Calculated properties

DD-RSH-CAM predicts that C at the Zn position (C_Zn) in cubic Zn₄SeS₃ in P4̄3m, #215 (alloy with an ordered atomic arrangement) has a (+2/+1) double donor level above the valence band of 1.39 eV, a (+2/+1) double donor level below the conduction band of 2.31 eV, a (+1/-1) transition level above the valence band of 2.26 eV, a (+1/-1) transition level below the conduction band of 1.45 eV, a (-1/-2) double acceptor level above the valence band of 3.07 eV and a (-1/-2) double acceptor level below the conduction band of 0.64 eV.

HISS gives Zn at the Y position (Zn_Y) in cubic yttrium(III) oxide (Y site surrounded by 6 O atoms averaging 2.28 Å away, m_tot(q = +2) = 3 μB, m_tot(q = +1) = 2 μB, q = +1 not in its ground-state configuration) (remark: the same atoms are lower as another defect; the spin is unsure; the host itself traps this carrier about as well; this method missed its lab check) a (+2/+1) double donor level above the valence band of 1.06 eV and a (+2/+1) double donor level below the conduction band of 5.36 eV.

HISS predicts that Fe on Ga's site next to a vacancy of Ga in wurtzite GaN in P63mc (net spin 5 μB at charge -1 and 6 μB at charge -2) (remark: may be a broken-symmetry spin state; the spin is unsure; this method missed its lab check) has a (-1/-2) double acceptor level above the valence band of 2.18 eV and a (-1/-2) double acceptor level below the conduction band of 1.88 eV.

r2SCAN with HSE06 band edges gives a Pd interstitial defect (Pdᵢ) in ferroelectric LN in R3c, #161 (remark: a lower state may be missing; less sure for a partly filled d or f shell; an unsure finite-size correction; a charge may not be stable; the host's gap is unsure; the guest may have taken a host atom's site) a (+4/+3) transition level above the valence band of 2.50 eV and a (+4/+3) transition level below the conduction band of 2.53 eV.

r2SCAN with HSE06 band edges gives Rh at the Te position (Rh_Te) in α-tellurium(IV) oxide (remark: less sure for a partly filled d or f shell; an unsure finite-size correction; the carriers may be the host's own; a charge may not be stable; the host's gap may be too narrow) a (-3/-5) transition level above the valence band of 3.56 eV and a (-3/-5) transition level below the conduction band of 0.60 eV.

DD-r2SCAN gives S at the O position (S_O) in hafnium zirconate in Pc, #7 (2Hf+1Zr-coordinated O site (mean 2.11 Å), net spin polarization 1 μB in the +3 charge state and 0 μB in the +2 charge state, +2 state taken in its metastable configuration) (remark: one charge is never the lowest (negative U)) a (+3/+2) triple donor level above the valence band of 1.18 eV and a (+3/+2) triple donor level below the conduction band of 5.15 eV.

DFT-r2SCAN predicts that In interstitial in a-HfO₂ (lowest-energy site per supercell, averaged over supercells) (remark: not checked against measurements; a learned potential made the glass; charge or spin leaves the guest in some cells) has a (+1/0) donor level above the valence band of 3.68 eV.

DFT-HSE06 gives Ti/2H-WSe₂ (adatom on a free-standing monolayer, ε_xx = ε_yy = +2%) (remark: a charge is only barely stable; such values missed their lab check) a (+2/+1) double donor level above the valence band of 0.13 eV, a (+2/+1) double donor level below the conduction band of 1.66 eV and a (+2/+1) charge transition level relative to the vacuum level of -5.43 eV.

DFT-r2SCAN gives a substitutional Au atom neighboring a substitutional Al atom (Au_Si–Al_Si) in diamond cubic elemental silicon (ground-state configuration in each charge state) (remark: the spin is unsure) a (+1/0) donor level above the valence band of 0.05 eV, a rate of change with pressure of E_T − E_V for the (+1/0) level of 0 meV/GPa and a pressure coefficient of the (+1/0) transition level relative to the conduction band, as depth below the CBM of -17 meV/GPa.

DFT-HSE06 gives C at the Al position (C_Al) in alpha-aluminum trifluoride (remark: the host's gap may be too narrow; this method missed its lab check) a (-3/-4) transition level above the valence band of 10.20 eV and a (-3/-4) transition level below the conduction band of 0.34 eV.

HSE06 + a hydrogenic model with r2SCAN's band mass predicts that interstitial K in tetragonal BaTiO3 in P4mm (remark: the perfect host is probably unstable at 0 K; a lower state may be missing; the host's gap is unsure; this method missed its lab check) has a (+1/0) donor level above the valence band of 3.35 eV and a (+1/0) donor level below the conduction band of 0.00 eV.

r2SCAN+rVV10 with HSE06 band edges predicts that Pt at the Sb position (Pt_Sb) in rhombohedral antimony tritelluride (remark: an unsure finite-size correction; spin-orbit coupling matters here, and is left out; less sure for a partly filled d or f shell; a lower state may be missing; this method missed its lab check) has a (+1/-1) transition level above the valence band of 0.18 eV and a (+1/-1) transition level below the conduction band of 0.26 eV.